{"compound": "acid-mediated hydrolysis of the silicon–chlorine bond by aqueous H3O⁺ on a halogen-etched silicon surface modeled as a Si(SiH3)3–Cl cluster", "system": "2 additional explicit water molecules, 1 M etchant, associative mechanism", "method": "ωB97M-V/SMD//B3LYP-D4", "remark": "this method missed its lab check; rough, as its top isn't a saddle; probably too high, as the hydronium must stay beside the bond", "ΔG‡ at 25 °C (maximum rise in G from the reactants or any prior minimum) [kJ/mol]": 83.1, "log₁₀(k_TST/s⁻¹) per bond (25 °C, [etchant] = 1 M)": -1.8, "log10 of the dilute-limit bimolecular TST rate constant per bond in M⁻¹ s⁻¹ at 25 °C": -1.8}
{"compound": "Si–C bond-breaking reaction between H2O and the organosilicate low-k model compound Si(OH)3-CH3 in the aqueous phase", "system": "1 additional explicit water molecule(s), neat water, direct mechanism without adduct", "method": "PBE0-D3(BJ)/SMD//B3LYP-D4", "remark": "this method missed its lab check", "ΔG‡ at 25 °C (maximum rise in G from the reactants or any prior minimum) [kJ/mol]": 199.2, "decadic logarithm of the Eyring–Polanyi rate per bond in s⁻¹ at 25 °C in neat water": -22.1}
{"compound": "the aqueous cleavage of the Ga-O bond of Ga(OH)F(H2O)-OGa(OH)2(H2O) (a cluster model of Ga2O3) by HF with H3O⁺", "system": "3 further explicit waters, etchant at 1 mol/L, its parts already together, a path on which the metal first binds the new group", "method": "PBE0-D3(BJ)/SMD//B3LYP-D4", "remark": "this method missed its lab check; the metal has fewer neighbors than in many solids, so may react far more easily than its film; the metal may hold too few waters; ωB97M-V's barriers on metals are below measured ones; forms with a further bridge, which can be much lower, were left out", "ΔG‡ at 25 °C (maximum rise in G from the reactants or any prior minimum) [kJ/mol]": 31.6, "decadic logarithm of the Eyring–Polanyi rate per bond in s⁻¹ at 25 °C with the pre-formed etchant complex at 1 mol dm⁻³": 7.3}
{"compound": "cleavage of the Sc–N bond by HF in water for the Sc(OH)F(H2O)-NHSc(OH)2(H2O) cluster model of ScN", "system": "explicit solvation by 3 further H2O, 1 mol dm⁻³ etchant, mechanism in which the metal first coordinates the new ligand", "method": "ωB97M-V/C-PCM//B3LYP-D4", "remark": "this method missed its lab check; the metal has fewer neighbors than in many solids, so may react far more easily than its film; the metal may hold too few waters; ωB97M-V's barriers on metals are below measured ones; forms with a further bridge, which can be much lower, were left out", "ΔG‡ at 25 °C (maximum rise in G from the reactants or any prior minimum) [kJ/mol]": 37.7, "log₁₀(k_TST/s⁻¹) per bond (25 °C, [etchant] = 1 M)": 6.2}
{"compound": "Si-Si oxidation in the SiF3-SiH2F silicon cluster model by H2O2(aq)", "system": "with 3 more explicit water molecules and 1 mol dm⁻³ etchant, oxidation in more than one step, not the most favourable route found", "method": "PBE0-D3(BJ)/SMD//B3LYP-D4", "remark": "this method missed its lab check", "ΔG‡ at 25 °C (maximum rise in G from the reactants or any prior minimum) [kJ/mol]": 28.4}
{"compound": "oxidation of the Si–H bond in the silicon cluster model Si(SiH3)3–H by aqueous H2O2", "system": "multistep oxidation in 1 M etchant with 4 extra explicit solvent waters", "method": "ωB97M-V/SMD//B3LYP-D4", "remark": "this method missed its lab check", "ΔG‡ at 25 °C (maximum rise in G from the reactants or any prior minimum) [kJ/mol]": 145.9, "log₁₀(k_TST/s⁻¹) per bond (25 °C, [etchant] = 1 M)": -12.8, "log10 of the dilute-limit bimolecular TST rate constant per bond in M⁻¹ s⁻¹ at 25 °C": -12.8}
{"compound": "Si(OSiH3)(OH)2-CH3 Si-C bond oxidation by H2O2/F⁻(aq), cluster model of low-k organosilicate glass", "system": "3 additional explicit water molecules, 1 M preassociated etchant, stepwise oxidation", "method": "PBE0-D3(BJ)/SMD//B3LYP-D4", "remark": "this method missed its lab check", "ΔG‡ at 25 °C (maximum rise in G from the reactants or any prior minimum) [kJ/mol]": 142.2, "decadic logarithm of the Eyring–Polanyi rate per bond in s⁻¹ at 25 °C with the pre-formed etchant complex at 1 mol dm⁻³": -12.1}
{"compound": "H3O⁺-mediated Ti–O bond hydrolysis in Ti(OH)3–OTi(OH)3 (TiO2 cluster model) in aqueous solution", "system": "hydrolysis in 1 M etchant with 3 extra explicit solvent waters", "method": "r2SCAN-D4/SMD//B3LYP-D4", "remark": "this method missed its lab check; the metal has fewer neighbors than in many solids, so may react far more easily than its film; the metal may hold too few waters; ωB97M-V's barriers on metals are below measured ones; forms with a further bridge, which can be much lower, were left out", "ΔG‡ at 25 °C (maximum rise in G from the reactants or any prior minimum) [kJ/mol]": 49.5, "log₁₀(k_TST/s⁻¹) per bond (25 °C, [etchant] = 1 M)": 4.1}
{"compound": "the aqueous cleavage of the Ti-O bond of Ti(OH)F2-OTi(OH)3 (a cluster model of TiO2) by HCl", "system": "3 further explicit waters, etchant at 1 mol/L, its parts already together, a path on which the metal first binds the new group", "method": "ωB97M-V/SMD//B3LYP-D4", "remark": "this method missed its lab check; the vibrations don't confirm a saddle; the metal has fewer neighbors than in many solids, so may react far more easily than its film; the metal may hold too few waters; ωB97M-V's barriers on metals are below measured ones; forms with a further bridge, which can be much lower, were left out", "Δ‡G at 25 °C (greatest increase from the reactants or any preceding local minimum, counting those off the path) [kJ/mol]": 46.7, "decadic logarithm of the Eyring–Polanyi rate per bond in s⁻¹ at 25 °C with the pre-formed etchant complex at 1 mol dm⁻³": 4.6}
{"compound": "cleavage of the Al–O bond of Al(OH)2(H2O)–OSi(OH)3, a molecular model of aluminum silicate, by H2O2 in aqueous solution with retention of the O–O linkage", "system": "explicit solvation by 3 further H2O, 1 mol dm⁻³ etchant, mechanism in which the metal first coordinates the new ligand", "method": "r2SCAN-D4/SMD//B3LYP-D4", "remark": "this method missed its lab check; the metal has fewer neighbors than in many solids, so may react far more easily than its film; the metal may hold too few waters; ωB97M-V's barriers on metals are below measured ones; forms with a further bridge, which can be much lower, were left out", "ΔG‡ at 25 °C (maximum rise in G from the reactants or any prior minimum) [kJ/mol]": 52.0, "log₁₀(k_TST/s⁻¹) per bond (25 °C, [etchant] = 1 M)": 3.7}
{"compound": "hydrolytic cleavage of the Si-C linkage of Si(OH)3-CF3 by H3O⁺(aq) (cluster model, low-k film as deposited or plasma-treated)", "system": "3 extra explicit H2O, [etchant] = 1 M, associative alternative to the lowest pathway found", "method": "ωB97M-V/SMD//B3LYP-D4", "remark": "this method missed its lab check; probably too high, as the hydronium must stay beside the bond", "ΔG‡ at 25 °C (maximum rise in G from the reactants or any prior minimum) [kJ/mol]": 153.9}
{"compound": "aqueous oxidation of the Si-Si bond of SiH2-SiH2 in the ring SiH2(SiH2)5 (a cluster model of amorphous silicon) by peracetic acid", "system": "microsolvated by 3 additional waters, 1 mol/L etchant, concerted oxidation", "method": "r2SCAN-D4/SMD//B3LYP-D4", "remark": "this method missed its lab check", "ΔG‡ at 25 °C (maximum rise in G from the reactants or any prior minimum) [kJ/mol]": 75.2, "log₁₀(k_TST/s⁻¹) per bond (25 °C, [etchant] = 1 M)": -0.4}
{"compound": "Si–O bond cleavage in Si(OH)3-OB(OH)2 (a borosilicate glass cluster model) by H2PO4⁻ in aqueous solution", "system": "3 additional explicit water molecules, 1 M etchant, associative mechanism", "method": "r2SCAN-D4/SMD//B3LYP-D4", "remark": "this method missed its lab check", "ΔG‡ at 25 °C (maximum rise in G from the reactants or any prior minimum) [kJ/mol]": 50.6, "log₁₀(k_TST/s⁻¹) per bond (25 °C, [etchant] = 1 M)": 3.9}
{"compound": "aqueous cleavage of the Si-Si bond of SiH(OSiH3)(SiH3)-SiH3 (a cluster model of silicon's native oxide) by water (helped by NH3)", "system": "3 additional explicit water molecules, 1 M etchant, associative mechanism", "method": "ωB97M-V/C-PCM//B3LYP-D4", "remark": "this method missed its lab check", "ΔG‡ at 25 °C (maximum rise in G from the reactants or any prior minimum) [kJ/mol]": 60.8, "log₁₀(k_TST/s⁻¹) per bond (25 °C, [etchant] = 1 M)": 2.1}
{"compound": "Zr-O bond breaking by OH⁻(aq) in ZrO2 modeled as a Zr(OH)2F-OZr(OH)3 cluster", "system": "hydrolysis in 1 M etchant with 3 extra explicit solvent waters", "method": "ωB97M-V/SMD//B3LYP-D4", "remark": "this method missed its lab check; the metal has fewer neighbors than in many solids, so may react far more easily than its film; the metal may hold too few waters; ωB97M-V's barriers on metals are below measured ones; forms with a further bridge, which can be much lower, were left out", "ΔG‡ at 25 °C (maximum rise in G from the reactants or any prior minimum) [kJ/mol]": 51.5, "log₁₀(k_TST/s⁻¹) per bond (25 °C, [etchant] = 1 M)": 3.8}
{"compound": "the aqueous cleavage of the Hf-O bond of HfF3-OHf(OH)3 (a cluster model of HfO2) by HF with H3O⁺", "system": "3 further explicit waters, etchant at 1 mol/L, its parts already together, an alternative to the lowest path found, a path on which the metal first binds the new group", "method": "ωB97M-V/C-PCM//B3LYP-D4", "remark": "this method missed its lab check; a structure keeps a stray imaginary mode; the metal has fewer neighbors than in many solids, so may react far more easily than its film; the metal may hold too few waters; ωB97M-V's barriers on metals are below measured ones; forms with a further bridge, which can be much lower, were left out", "ΔG‡ at 25 °C (maximum rise in G from the reactants or any prior minimum) [kJ/mol]": 63.9}
{"compound": "the aqueous cleavage of the In-N bond of In(OH)2(H2O)-NH2 (a cluster model of InN) by HCl", "system": "3 further explicit waters, etchant at 1 mol/L, its parts already together, a path on which the metal first binds the new group", "method": "ωB97M-V/C-PCM//B3LYP-D4", "remark": "this method missed its lab check; the metal has fewer neighbors than in many solids, so may react far more easily than its film; the metal may hold too few waters; ωB97M-V's barriers on metals are below measured ones", "ΔG‡ at 25 °C (maximum rise in G from the reactants or any prior minimum) [kJ/mol]": 52.4, "decadic logarithm of the Eyring–Polanyi rate per bond in s⁻¹ at 25 °C with the pre-formed etchant complex at 1 mol dm⁻³": 3.6}
{"compound": "the aqueous cleavage of the Ge-O bond of Ge(GeH3)(OH)2-OGeH3 (a cluster model of germanium's native oxide) by HF", "system": "3 further explicit waters, etchant at 1 mol/L, an alternative to the lowest path found, associative path", "method": "LC-ωPBE-D3(BJ)/SMD//B3LYP-D4", "remark": "this method missed its lab check", "ΔG‡ at 25 °C (maximum rise in G from the reactants or any prior minimum) [kJ/mol]": 60.7}
{"compound": "cleavage of the In–N bond by HCl in water for the In(OH)2(H2O)-NHIn(OH)2(H2O) cluster model of InN", "system": "with 3 extra waters treated explicitly, 1 mol L⁻¹ preassembled etchant, metal first coordinates the incoming group", "method": "PBE0-D3(BJ)/SMD//B3LYP-D4", "remark": "this method missed its lab check; the metal has fewer neighbors than in many solids, so may react far more easily than its film; the metal may hold too few waters; ωB97M-V's barriers on metals are below measured ones; forms with a further bridge, which can be much lower, were left out", "ΔG‡ at 25 °C (maximum rise in G from the reactants or any prior minimum) [kJ/mol]": 54.9, "decadic logarithm of the Eyring–Polanyi rate per bond in s⁻¹ at 25 °C with the pre-formed etchant complex at 1 mol dm⁻³": 3.2}
{"compound": "aqueous cleavage of the Si-O bond of Si(OH)3-OB(OH)3⁻ (a cluster model of borosilicate glass) by two HF", "system": "3 additional explicit water molecules, 1 M preassociated etchant, alternative associative pathway, not the lowest path found", "method": "LC-ωPBE-D3(BJ)/SMD//B3LYP-D4", "remark": "this method missed its lab check", "ΔG‡ at 25 °C (maximum rise in G from the reactants or any prior minimum) [kJ/mol]": 63.6}
{"compound": "cleavage of the Ta–O bond by H3PO4 in water for the TaO(OH)2-OTaO(OH)2 cluster model of Ta2O5", "system": "explicit solvation by 3 further H2O, 1 mol dm⁻³ etchant, mechanism in which the metal first coordinates the new ligand", "method": "ωB97M-V/C-PCM//B3LYP-D4", "remark": "this method missed its lab check; the metal has fewer neighbors than in many solids, so may react far more easily than its film; the metal may hold too few waters; ωB97M-V's barriers on metals are below measured ones; forms with a further bridge, which can be much lower, were left out", "ΔG‡ at 25 °C (maximum rise in G from the reactants or any prior minimum) [kJ/mol]": 78.8, "log₁₀(k_TST/s⁻¹) per bond (25 °C, [etchant] = 1 M)": -1.0}
{"compound": "HF-mediated Si–N bond cleavage in the SiF3-NHSiF3 cluster model of SiN_x in water", "system": "3 additional explicit water molecules, 1 M etchant, associative mechanism", "method": "ωB97M-V/SMD//B3LYP-D4", "remark": "this method missed its lab check; ωB97M-V's Si-N barriers are far below those from measured etch rates", "ΔG‡ at 25 °C (maximum rise in G from the reactants or any prior minimum) [kJ/mol]": 29.3, "log₁₀(k_TST/s⁻¹) per bond (25 °C, [etchant] = 1 M)": 7.7}
{"compound": "aqueous cleavage of the Si-O bond of Si(OSi(OH)3)2(OH)-OSi(OH)3 (a cluster model of SiO2) by H3PO4", "system": "3 additional explicit water molecules, 1 M etchant, associative mechanism", "method": "r2SCAN-D4/SMD//B3LYP-D4", "remark": "this method missed its lab check", "ΔG‡ at 25 °C (maximum rise in G from the reactants or any prior minimum) [kJ/mol]": 69.1, "log₁₀(k_TST/s⁻¹) per bond (25 °C, [etchant] = 1 M)": 0.7}
{"compound": "aqueous HF2⁻ attack on the Si-H bond of the H-rich nitride or polysilazane model cluster SiH(NH2)2-H", "system": "3 additional explicit water molecules, 1 M etchant, associative mechanism", "method": "DLPNO-CCSD(T)/CBS//B3LYP-D4 plus ωB97M-V/SMD solvation", "remark": "this method missed its lab check; probably overstates the barrier, as another protonated group would leave first", "ΔG‡ at 25 °C (maximum rise in G from the reactants or any prior minimum) [kJ/mol]": 97.8, "log₁₀(k_TST/s⁻¹) per bond (25 °C, [etchant] = 1 M)": -4.3}